{"formula": "amorphous SiO2 with 4.1×10¹⁴ OH/cm²", "case": "reaction O-H* + HfCl4 → O-HfCl3* + HCl, lateral cell area 1.45 nm², under 10 Pa of gas", "xc": "transition-state theory on r2SCAN+rVV10", "remark": "not checked against measurements; one patch of a glass that a learned potential made; the slab has a lower form", "Ea for desorption of the gaseous product (Arrhenius, 250 °C) [eV]": 0.42, "log₁₀ of the Arrhenius prefactor for desorption of the gaseous reaction product, in s⁻¹, at 250 °C": 15.6, "common logarithm of k_des in s⁻¹ for the volatile product at 250 °C": 11.6}
{"formula": "amorphous Si3N4 with 4.3×10¹⁴ cm⁻² NH2 and 4.3×10¹⁴ cm⁻² NH", "case": "reaction [C5H7O2]* + Ru(dmbd)(CO)3 → [C5H7O2]Ru(dmbd)(CO)2* + CO (Ru(dmbd)(CO)3 = tricarbonyl(2,3-dimethylbutadiene)ruthenium) at a full inhibitor layer of acetylacetone (enol) (bound by Hacac + NH2* → C5H7O2* + NH3; 3.4 per nm²), less one molecule per cell,, lateral cell area 1.16 nm², under 10 Pa of gas", "xc": "transition-state theory on rev-vdW-DF2//r2SCAN+rVV10", "remark": "not checked against measurements; its edge-sharing tetrahedra may be unusually reactive; one patch of a glass that a learned potential made; the slab has a lower form; with estimated vibrations", "Ea for desorption of the gaseous product (Arrhenius, 250 °C) [eV]": 0.13, "common logarithm of k_des in s⁻¹ for the volatile product at 250 °C": 12.9}
{"formula": "amorphous HfO2 with 6.7 OH per nm²", "case": "reaction O-H* + Ru(EtCp)2 → O-Ru(EtCp)* + EtCpH (Ru(EtCp)2 = bis(ethylcyclopentadienyl)ruthenium), 1.19 nm² cell, gas at 10 Pa", "xc": "transition-state theory on optB88-vdW//r2SCAN+rVV10", "remark": "not checked against measurements; one patch of a glass that a learned potential made", "Ea for desorption of the gaseous product (Arrhenius, 250 °C) [eV]": 1.33, "common logarithm of k_des in s⁻¹ for the volatile product at 250 °C": 5.9}
{"formula": "amorphous TiO2 at a coverage of 4.1 OH/nm² after conversion of one O-H* site to O-Ru(CO)3(tmm·H)* by Ru(tmm)(CO)3 with no gaseous byproduct", "case": "reaction Ru(CO)3(tmm·H)* + H2 → RuH(CO)3(tmm·H)* + H* (with that H on an atom that held the fragment, and then RuC7H8O3 leaves to the gas), lateral cell area 1.46 nm², under 10 Pa of gas", "xc": "transition-state theory on HSE06-D3(BJ)//r2SCAN+rVV10", "remark": "not checked against measurements; one patch of a glass that a learned potential made", "Ea for desorption of the gaseous product (Arrhenius, 250 °C) [eV]": 0.98, "common logarithm of k_des in s⁻¹ for the volatile product at 250 °C": 9.1}
{"formula": "amorphous Al2O3 with 7.2×10¹⁴ OH/cm²", "case": "reaction O-H* + Ru(EtCp)2 → O-Ru(EtCp)* + EtCpH (Ru(EtCp)2 = bis(ethylcyclopentadienyl)ruthenium) at a full inhibitor layer of acetylacetone (enol) (bound by Hacac + OH* → C5H7O2* + H2O; 3.6 per nm²), less one molecule per cell,, lateral cell area 1.11 nm², under 10 Pa of gas", "xc": "transition-state theory on ωB97M-V//r2SCAN+rVV10", "remark": "not checked against measurements; one patch of a glass that a learned potential made; the separated products may be too high; the slab has a lower form; with estimated vibrations", "Ea for desorption of the gaseous product (Arrhenius, 250 °C) [eV]": 0.80, "common logarithm of k_des in s⁻¹ for the volatile product at 250 °C": 12.5}
{"formula": "AlN(0001) fully covered by NH2 and NH3 in a 3:1 ratio, one per top Al site", "case": "reaction NH2* + BuSH → SBu* + NH3 (BuSH = butanethiol), lateral cell area 1.00 nm², under 10 Pa of gas", "xc": "transition-state theory on optB88-vdW//r2SCAN+rVV10", "remark": "not checked against measurements; the polar slab has an unscreened field", "Ea for desorption of the gaseous product (Arrhenius, 250 °C) [eV]": 0.21, "common logarithm of k_des in s⁻¹ for the volatile product at 250 °C": 11.7}